DFT results

r²SCAN run on tetragonal PTa (space group I41md), self-supporting film (orientation (100), thickness 0.66 nm), at 300 K, for charge transport in the [001] direction in a slab of 4 atomic planes (remark: not checked against measurements) finished: ballistic Landauer conductance per unit width at μ − EF = -0.2 eV = 1.60 G₀/nm, ballistic Landauer conductance per unit width at μ − EF = -0.1 eV = 1.23 G₀/nm, ballistic Landauer conductance per unit width at μ − EF = +0.1 eV = 2.13 G₀/nm, ballistic Landauer conductance per unit width at μ − EF = +0.2 eV = 2.77 G₀/nm
RPBE on rescaled r2SCAN geometries run on IrAl (space group Pm-3m), free-standing 1.06 nm thick (110) film, 5 atomic layers, with 7.9 O atoms/nm² adsorbed in an ordered layer on the top face, 300 K, current along [001] (remark: not checked against measurements) finished: conductance per unit width in the ballistic limit = 10.1 G₀/nm, ballistic Landauer conductance per cross-sectional area G/A = 0.727 ×10¹⁵ S/m², ballistic conductance per unit area relative to bulk = 2.11, conductivity normalised by its bulk value at the same constant τ = 2.08, ballistic conductance normalized to the clean-film value in the same crystallographic direction = 0.936
r²SCAN run on cubic Al3Sc (space group Pm-3m), self-supporting film (orientation (100), thickness 3.06 nm), 15-atomic-layer slab, Al termination on both surfaces, 300 K, current ∥ [011] (remark: not checked against measurements) finished: conductance per unit width in the ballistic limit = 20.7 G₀/nm, ballistic Landauer conductance per cross-sectional area G/A = 0.523 ×10¹⁵ S/m², ballistic conductance per unit area relative to bulk = 0.916, conductivity normalised by its bulk value at the same constant τ = 0.871
RPBE on rescaled r2SCAN geometries run on cubic Ir (space group Fm-3m), self-supporting film (orientation (100), thickness 0.77 nm), at 300 K, for charge transport in the [001] direction in a slab of 4 atomic planes (remark: not checked against measurements) finished: ballistic Landauer conductance per unit width at μ − EF = -0.2 eV = 19.9 G₀/nm, ballistic Landauer conductance per unit width at μ − EF = -0.1 eV = 22.1 G₀/nm, ballistic Landauer conductance per unit width at μ − EF = +0.1 eV = 20.8 G₀/nm, ballistic Landauer conductance per unit width at μ − EF = +0.2 eV = 18.0 G₀/nm
r²SCAN run on tetragonal MoSi2 (space group I4/mmm), self-supporting film (orientation (001), thickness 0.78 nm), 6-atomic-layer slab, both surfaces Si-terminated, unrelaxed spacing of 1.29 Å to the subsurface Mo layer, T = 300 K, transport along [010] (remark: not checked against measurements; very sensitive to the Fermi level) finished: conductance per unit width in the ballistic limit = 3.21 G₀/nm, ballistic Landauer conductance per cross-sectional area G/A = 0.318 ×10¹⁵ S/m², ballistic conductance per unit area relative to bulk = 2.94, conductivity normalised by its bulk value at the same constant τ = 2.28
r²SCAN run on cubic Cu (space group Fm-3m), self-supporting film (orientation (100), thickness 0.72 nm), at 300 K, for charge transport in the [011] direction in a slab of 4 atomic planes (remark: not checked against measurements) finished: ballistic Landauer conductance per unit width at μ − EF = -0.2 eV = 10.3 G₀/nm, ballistic Landauer conductance per unit width at μ − EF = -0.1 eV = 10.7 G₀/nm, ballistic Landauer conductance per unit width at μ − EF = +0.1 eV = 11.8 G₀/nm, ballistic Landauer conductance per unit width at μ − EF = +0.2 eV = 12.3 G₀/nm
r²SCAN run on cubic Rh (space group Fm-3m), self-supporting film (orientation (110), thickness 0.27 nm), at 300 K, for charge transport in the [001] direction in a slab of 2 atomic planes (remark: not checked against measurements) finished: conductance per unit width in the ballistic limit = 5.03 G₀/nm, ballistic Landauer conductance per cross-sectional area G/A = 1.45 ×10¹⁵ S/m², ballistic conductance per unit area relative to bulk = 0.609, conductivity normalised by its bulk value at the same constant τ = 0.330
RPBE on rescaled r2SCAN geometries run on cubic Ta (space group Im-3m), self-supporting film (orientation (111), thickness 0.67 nm), at 300 K, for charge transport in the [1-21] direction in a slab of 7 atomic planes (remark: not checked against measurements; functionals differ widely on its moments) finished: conductance per unit width in the ballistic limit = 5.81 G₀/nm, ballistic Landauer conductance per cross-sectional area G/A = 0.667 ×10¹⁵ S/m², ballistic conductance per unit area relative to bulk = 0.393, conductivity normalised by its bulk value at the same constant τ = 0.178
PBEsol + non-self-consistent spin-orbit coupling on rescaled r2SCAN geometries run on cubic AlPt (space group P213), self-supporting film (orientation (111), thickness 0.84 nm), 12-atomic-layer slab, asymmetrically terminated, top ending in Pt and truncated 0.87 Å above the next Al layer, 300 K, J ∥ [10-1] (remark: not checked against measurements) finished: conductance per unit width in the ballistic limit = 2.78 G₀/nm, ballistic Landauer conductance per cross-sectional area G/A = 0.255 ×10¹⁵ S/m², ballistic conductance per unit area relative to bulk = 1.28, conductivity normalised by its bulk value at the same constant τ = 0.745
PBEsol on rescaled r2SCAN geometries run on cubic CoSi2 (space group Fm-3m), self-supporting film (orientation (100), thickness 1.24 nm), 9-atomic-layer slab, Si termination on both surfaces, 300 K, current ∥ [011] (remark: not checked against measurements) finished: ballistic Landauer conductance per unit width at μ − EF = -0.2 eV = 14.0 G₀/nm, ballistic Landauer conductance per unit width at μ − EF = -0.1 eV = 14.2 G₀/nm, ballistic Landauer conductance per unit width at μ − EF = +0.1 eV = 12.5 G₀/nm, ballistic Landauer conductance per unit width at μ − EF = +0.2 eV = 11.7 G₀/nm
RPBE on rescaled r2SCAN geometries run on tetragonal Si2W (space group I4/mmm), self-supporting film (orientation (001), thickness 0.78 nm), 6-atomic-layer slab, both surfaces Si-terminated, unrelaxed spacing of 1.29 Å to the subsurface W layer, T = 300 K, transport along [110] (remark: not checked against measurements) finished: ballistic Landauer conductance per unit width at μ − EF = -0.2 eV = 7.26 G₀/nm, ballistic Landauer conductance per unit width at μ − EF = -0.1 eV = 5.40 G₀/nm, ballistic Landauer conductance per unit width at μ − EF = +0.1 eV = 6.74 G₀/nm, ballistic Landauer conductance per unit width at μ − EF = +0.2 eV = 6.77 G₀/nm
PBEsol + non-self-consistent spin-orbit coupling on rescaled r2SCAN geometries run on hexagonal NTa (space group P-6m2), self-supporting film (orientation (10-10), thickness 1.27 nm), Ta-terminated upper face, dissimilar lower face, 10 atomic layers, I ∥ [0001] at 300 K (remark: not checked against measurements; a slightly lower magnetic state may exist) finished: conductance per unit width in the ballistic limit = 5.96 G₀/nm, ballistic Landauer conductance per cross-sectional area G/A = 0.365 ×10¹⁵ S/m², ballistic conductance per unit area relative to bulk = 24.5, conductivity normalised by its bulk value at the same constant τ = 18.2
RPBE on rescaled r2SCAN geometries run on hexagonal Ru (space group P63/mmc), self-supporting film (orientation (0001), thickness 0.43 nm), at 300 K, for charge transport in the [11-20] direction in a slab of 2 atomic planes (remark: not checked against measurements) finished: ballistic Landauer conductance per unit width at μ − EF = -0.2 eV = 9.58 G₀/nm, ballistic Landauer conductance per unit width at μ − EF = -0.1 eV = 9.72 G₀/nm, ballistic Landauer conductance per unit width at μ − EF = +0.1 eV = 9.49 G₀/nm, ballistic Landauer conductance per unit width at μ − EF = +0.2 eV = 12.1 G₀/nm
RPBE on rescaled r2SCAN geometries run on PtSi (space group Pnma), free-standing 0.6 nm thick (001) film, 8 atomic layers, both faces Si-terminated and cut 0.66 Å above the next Pt layer, 300 K, current along [100] (remark: not checked against measurements) finished: ballistic Landauer conductance per unit width at μ − EF = -0.2 eV = 3.80 G₀/nm, ballistic Landauer conductance per unit width at μ − EF = -0.1 eV = 3.45 G₀/nm, ballistic Landauer conductance per unit width at μ − EF = +0.1 eV = 3.64 G₀/nm, ballistic Landauer conductance per unit width at μ − EF = +0.2 eV = 3.47 G₀/nm
PBEsol + non-self-consistent spin-orbit coupling on rescaled r2SCAN geometries run on cubic Au (space group Fm-3m), self-supporting film (orientation (110), thickness 0.44 nm), at 300 K, for charge transport in the [1-10] direction in a slab of 3 atomic planes (remark: not checked against measurements) finished: conductance per unit width in the ballistic limit = 5.77 G₀/nm, ballistic Landauer conductance per cross-sectional area G/A = 1.03 ×10¹⁵ S/m², ballistic conductance per unit area relative to bulk = 1.13, conductivity normalised by its bulk value at the same constant τ = 1.06
PBEsol on rescaled r2SCAN geometries run on cubic Al (space group Fm-3m), self-supporting film (orientation (111), thickness 0.69 nm), 3-atomic-layer slab, ordered H adsorption on the top side at a coverage of 7.3 × 10¹⁴ atoms/cm², conduction along [10-1] at 300 K (remark: not checked against measurements) finished: conductance per unit width in the ballistic limit = 7.91 G₀/nm, ballistic Landauer conductance per cross-sectional area G/A = 0.881 ×10¹⁵ S/m², ballistic conductance per unit area relative to bulk = 0.605, conductivity normalised by its bulk value at the same constant τ = 0.387, ballistic conductance normalized to the clean-film value in the same crystallographic direction = 0.715
RPBE on rescaled r2SCAN geometries run on tetragonal Al2Cu (space group I4/mcm), self-supporting film (orientation (110), thickness 2.83 nm), 27-atomic-layer slab, both surfaces Al-terminated, unrelaxed spacing of 0.77 Å to the subsurface Cu layer, T = 300 K, transport along [1-1-1] (remark: not checked against measurements) finished: ballistic Landauer conductance per unit width at μ − EF = -0.2 eV = 31.9 G₀/nm, ballistic Landauer conductance per unit width at μ − EF = -0.1 eV = 32.0 G₀/nm, ballistic Landauer conductance per unit width at μ − EF = +0.1 eV = 31.3 G₀/nm, ballistic Landauer conductance per unit width at μ − EF = +0.2 eV = 30.2 G₀/nm
r²SCAN run on cubic AlMo3 (space group Pm-3n), self-supporting film (orientation (111), thickness 0.75 nm), 11-atomic-layer slab, Al termination on both surfaces, 300 K, current ∥ [10-1] (remark: not checked against measurements; very sensitive to the Fermi level) finished: ballistic Landauer conductance per unit width at μ − EF = -0.2 eV = 2.63 G₀/nm, ballistic Landauer conductance per unit width at μ − EF = -0.1 eV = 2.35 G₀/nm, ballistic Landauer conductance per unit width at μ − EF = +0.1 eV = 3.04 G₀/nm, ballistic Landauer conductance per unit width at μ − EF = +0.2 eV = 2.70 G₀/nm
PBEsol + non-self-consistent spin-orbit coupling on rescaled r2SCAN geometries run on hexagonal MoP (space group P-6m2), self-supporting film (orientation (10-10), thickness 0.84 nm), P-terminated upper face, dissimilar lower face, 6 atomic layers, I ∥ [1-210] at 300 K (remark: not checked against measurements) finished: conductance per unit width in the ballistic limit = 7.89 G₀/nm, ballistic Landauer conductance per cross-sectional area G/A = 0.732 ×10¹⁵ S/m², ballistic conductance per unit area relative to bulk = 1.17, conductivity normalised by its bulk value at the same constant τ = 0.659
r²SCAN run on Pd2Si (space group P-62m), free-standing 0.56 nm thick (10-10) film, 7 atomic layers, both faces Pd-terminated and cut 0.34 Å above the next Si layer, 300 K, current along [0001] (remark: not checked against measurements) finished: conductance per unit width in the ballistic limit = 3.01 G₀/nm, ballistic Landauer conductance per cross-sectional area G/A = 0.416 ×10¹⁵ S/m², ballistic conductance per unit area relative to bulk = 0.886, conductivity normalised by its bulk value at the same constant τ = 0.531
GGA-PBEsol run on Pt (space group Fm-3m), free-standing 1.13 nm thick (111) film, 5 atomic layers, 300 K, current along [10-1] (remark: not checked against measurements) finished: ballistic Landauer conductance per unit width at μ − EF = -0.2 eV = 27.6 G₀/nm, ballistic Landauer conductance per unit width at μ − EF = -0.1 eV = 29.2 G₀/nm, ballistic Landauer conductance per unit width at μ − EF = +0.1 eV = 23.2 G₀/nm, ballistic Landauer conductance per unit width at μ − EF = +0.2 eV = 19.9 G₀/nm
PBEsol + non-self-consistent spin-orbit coupling on rescaled r2SCAN geometries run on tetragonal NbP (space group I41md), self-supporting film (orientation (112), thickness 0.44 nm), Nb-terminated upper face, dissimilar lower face, 4 atomic layers, I ∥ [11-1] at 300 K (remark: not checked against measurements; very sensitive to the Fermi level) finished: conductance per unit width in the ballistic limit = 0.373 G₀/nm, ballistic Landauer conductance per cross-sectional area G/A = 0.0666 ×10¹⁵ S/m², ballistic conductance per unit area relative to bulk = 1.89, conductivity normalised by its bulk value at the same constant τ = 1.31
PBEsol on rescaled r2SCAN geometries run on CoSi (space group P213), free-standing 0.66 nm thick (100) film, 12 atomic layers, both faces Co/Si-terminated and cut 0.87 Å above the next Co/Si layer, with 5.2 O atoms/nm² adsorbed in an ordered layer on the top face, 300 K, current along the more conductive in-plane <100> axis (remark: not checked against measurements) finished: ballistic Landauer conductance per unit width at μ − EF = -0.2 eV = 1.96 G₀/nm, ballistic Landauer conductance per unit width at μ − EF = -0.1 eV = 1.70 G₀/nm, ballistic Landauer conductance per unit width at μ − EF = +0.1 eV = 2.58 G₀/nm, ballistic Landauer conductance per unit width at μ − EF = +0.2 eV = 3.37 G₀/nm
r²SCAN run on hexagonal Os (space group P63/mmc), self-supporting film (orientation (0001), thickness 4.1 nm), at 300 K, for charge transport in the [1-100] direction in a slab of 19 atomic planes (remark: not checked against measurements; a lower magnetic state may have been missed) finished: conductance per unit width in the ballistic limit = 62.4 G₀/nm, ballistic Landauer conductance per cross-sectional area G/A = 1.18 ×10¹⁵ S/m², ballistic conductance per unit area relative to bulk = 1.05, conductivity normalised by its bulk value at the same constant τ = 0.978
r²SCAN run on TaSi2 (space group P6222), free-standing 0.44 nm thick (0001) film, 2 atomic layers, 300 K, current along [10-10] (remark: not checked against measurements) finished: ballistic Landauer conductance per unit width at μ − EF = -0.2 eV = 3.76 G₀/nm, ballistic Landauer conductance per unit width at μ − EF = -0.1 eV = 4.44 G₀/nm, ballistic Landauer conductance per unit width at μ − EF = +0.1 eV = 4.29 G₀/nm, ballistic Landauer conductance per unit width at μ − EF = +0.2 eV = 3.55 G₀/nm
PBEsol on rescaled r2SCAN geometries run on cubic AlRu (space group Pm-3m), self-supporting film (orientation (110), thickness 0.63 nm), at 300 K, for charge transport in the [1-10] direction in a slab of 3 atomic planes (remark: not checked against measurements) finished: ballistic Landauer conductance per unit width at μ − EF = -0.2 eV = 7.64 G₀/nm, ballistic Landauer conductance per unit width at μ − EF = -0.1 eV = 7.34 G₀/nm, ballistic Landauer conductance per unit width at μ − EF = +0.1 eV = 7.30 G₀/nm, ballistic Landauer conductance per unit width at μ − EF = +0.2 eV = 7.09 G₀/nm
PBEsol on rescaled r2SCAN geometries run on TiN (space group Fm-3m), free-standing 1.1 nm thick (111) film, 9 atomic layers, both faces Ti-terminated, 300 K, current along [1-21] (remark: not checked against measurements) finished: ballistic Landauer conductance per unit width at μ − EF = -0.2 eV = 7.13 G₀/nm, ballistic Landauer conductance per unit width at μ − EF = -0.1 eV = 8.37 G₀/nm, ballistic Landauer conductance per unit width at μ − EF = +0.1 eV = 9.96 G₀/nm, ballistic Landauer conductance per unit width at μ − EF = +0.2 eV = 10.1 G₀/nm
r²SCAN run on hexagonal CW (space group P-6m2), self-supporting film (orientation (0001), thickness 4.97 nm), 35-atomic-layer slab, W termination on both surfaces, 300 K, current ∥ [11-20] (remark: not checked against measurements) finished: ballistic Landauer conductance per unit width at μ − EF = -0.2 eV = 23.7 G₀/nm, ballistic Landauer conductance per unit width at μ − EF = -0.1 eV = 21.3 G₀/nm, ballistic Landauer conductance per unit width at μ − EF = +0.1 eV = 15.6 G₀/nm, ballistic Landauer conductance per unit width at μ − EF = +0.2 eV = 13.8 G₀/nm
PBEsol on rescaled r2SCAN geometries run on cubic AlNi (space group Pm-3m), self-supporting film (orientation (111), thickness 1.07 nm), 13-atomic-layer slab, Al termination on both surfaces, ordered N overlayer adsorbed on the upper one at a coverage of 7.1 atoms/nm², 300 K, current ∥ [1-21] (remark: not checked against measurements) finished: ballistic Landauer conductance per unit width at μ − EF = -0.2 eV = 9.43 G₀/nm, ballistic Landauer conductance per unit width at μ − EF = -0.1 eV = 9.58 G₀/nm, ballistic Landauer conductance per unit width at μ − EF = +0.1 eV = 8.18 G₀/nm, ballistic Landauer conductance per unit width at μ − EF = +0.2 eV = 7.58 G₀/nm
r²SCAN run on cubic NiSi2 (space group Fm-3m), self-supporting film (orientation (111), thickness 1.86 nm), 18-atomic-layer slab, both surfaces Si-terminated, unrelaxed spacing of 0.78 Å to the subsurface Ni layer, T = 300 K, transport along [1-21] (remark: not checked against measurements) finished: ballistic Landauer conductance per unit width at μ − EF = -0.2 eV = 10.1 G₀/nm, ballistic Landauer conductance per unit width at μ − EF = -0.1 eV = 11.5 G₀/nm, ballistic Landauer conductance per unit width at μ − EF = +0.1 eV = 12.1 G₀/nm, ballistic Landauer conductance per unit width at μ − EF = +0.2 eV = 13.2 G₀/nm
r²SCAN run on cubic AlRh (space group Pm-3m), self-supporting film (orientation (111), thickness 1.8 nm), 21-atomic-layer slab, Al termination on both surfaces, 300 K, current ∥ [1-21] (remark: not checked against measurements) finished: conductance per unit width in the ballistic limit = 10.4 G₀/nm, ballistic Landauer conductance per cross-sectional area G/A = 0.447 ×10¹⁵ S/m², ballistic conductance per unit area relative to bulk = 1.05, conductivity normalised by its bulk value at the same constant τ = 0.798
r²SCAN run on cubic W (space group Im-3m), self-supporting film (orientation (111), thickness 1.83 nm), at 300 K, for charge transport in the [10-1] direction in a slab of 20 atomic planes (remark: not checked against measurements) finished: conductance per unit width in the ballistic limit = 9.04 G₀/nm, ballistic Landauer conductance per cross-sectional area G/A = 0.382 ×10¹⁵ S/m², ballistic conductance per unit area relative to bulk = 0.483, conductivity normalised by its bulk value at the same constant τ = 0.233